We ran DFT (LDA) on cubic ZnMgK2F6 (space group Fm-3m) and found that its ΔHf is -3.15 eV atom⁻¹.

When NbWC (space group P4/nmm) is calculated with DFT-PBEsol, the ΔHf is -0.40 eV atom⁻¹.